First-principles data

Formula  System  Method  Remark  Result
AlH(CH3)Cl adsorbed on Al-terminated γ-TiAl(110)  -  optB88-vdW//rev-vdW-DF2  the same calculation in rev-vdW-DF2 missed its lab check on binding energies  harmonic Gibbs free energy of adsorption at 10 Pa and 200 °C -0.42 eV; harmonic Gibbs free energy of adsorption at 10 Pa and 300 °C -0.14 eV; harmonic Gibbs free energy of adsorption at 10 Pa and 400 °C 0.12 eV
adsorbate-free Ir (111) facet  surface Ir atom (bonded to 9 Ir, and to Ge of the adsorbate; 0.1 Å above the adsorbate-free surface's top heavy atom) beside the adsorbed product of the step GeH4 → GeH3* + H*, surface concentration Γ = 0.98 nm⁻²  RPBE ΔSCF on r2SCAN+rVV10 geometries  its lab check passed, but had no case like this; the product may have lower forms  Ir 4f7/2 core-level binding energy (CLBE, Fermi-level reference, aligned to one measured peak) 60.41 eV; Ir 4f7/2 BE shift from the substrate signal -0.40 eV